{"formula": "gas-phase dissociative ionization e⁻ + P(OH)(OiPr)2 → P(OiPr)2 + OH⁺ + 2 e⁻", "xc": "B2GP-PLYP-D3(BJ)//ωB97X-D3(BJ)", "remark": "not checked against measurements", "minimum energy thermochemically required for the reaction at 0 K [eV]": 17.30}
{"formula": "the gas-phase ion-pair formation e⁻ + SbCl2(NEt2) → SbCl(NEt2)⁺ + Cl⁻ + e⁻", "xc": "ωB97M-V//ωB97X-D3(BJ)", "remark": "not checked against measurements", "minimum energy thermochemically required for the reaction at 0 K [eV]": 6.59}
{"formula": "gas-phase dissociative electron attachment e⁻ + Sc(NH2)(OEt)2 → Sc(NH2)(OEt) + OEt⁻", "xc": "CCSD(T)//ωB97X-D3(BJ)", "remark": "not checked against measurements", "minimum energy thermochemically required for the reaction at 0 K [eV]": 3.53}
{"formula": "the gas-phase dissociative ionization e⁻ + Sn(allyl)Me3 → Sn(allyl)Me2⁺ + CH3 + 2 e⁻", "xc": "CCSD(T)//ωB97X-D3(BJ)", "remark": "not checked against measurements", "minimum energy thermochemically required for the reaction at 0 K [eV]": 9.09}